First-principles data

Formula  Space group  System  Functional  Calculated band-gap energy [eV]
monoclinic BiBrCaS2  C2/m, #12  biaxially strained by +1% in the (010) plane  DFT-HSE06  2.74